DFT results

When TiIrCoAl (F-43m) is calculated with PBEsol, the second-order elastic constant C12 is 177.1 GPa, the second-order elastic constant C44 is 128.4 GPa, the maximum spin magnetic moment on a single atom is 0.918 μ_B, the Poisson's ratio (Voigt–Reuss–Hill average) is 0.308, the longitudinal wave velocity of the polycrystalline aggregate is 5.824 km s⁻¹ and the vt (polycrystal) is 3.070 km s⁻¹.